Simulation summary

cyclo[CH2CH2CH2CHCH2CH2CHCH](ads) on Ir(100) by optB88-vdW//rev-vdW-DF2 (remark: the same calculation in rev-vdW-DF2 missed its lab check) -> formation energy referenced to gas-phase CH4 and H2 5.29 eV
COOH on Rh(111) with 9.9 preadsorbed F atoms per nm², supercell area of 1.01 nm² by r²SCAN+rVV10//rev-vdW-DF2 (remark: the same calculation in rev-vdW-DF2 missed its lab check on clean surfaces; the slab's lower magnetic state isn't used) -> reaction energy to form it from the gases H2O, CH4 and H2 1.23 eV, adsorption energy penalty vs. the clean surface (positive = weaker binding) 0.02 eV
vacancy on the Si site near the interface of SiO2 on the polar faces of 4H-polytype SiC, model 4, 6.4 Å into the 4H-SiC from interface 2, the C face, (000-1), of 4H-SiC against SiO2, at a site bonded to 4 C, Fermi level at the VBM of 4H-SiC, against Si by HISS (remark: one site in one model; the defect moves or rebonds away from this site; a broken-symmetry spin state; not checked against measurements) -> E_form(q = 0) 7.88 eV
adsorbed RuHF4 on Al/Ru-terminated RuAl(110) by rev-vdW-DF2 (remark: this method missed its lab check) -> formation energy relative to Ru(s), HF(g) and H2(g) -1.10 eV